First-principles data

When ScIn₂P₃S₁₂ (space group I4̄, #82) is calculated with r2SCAN+rVV10, the static dielectric constant is 9.4.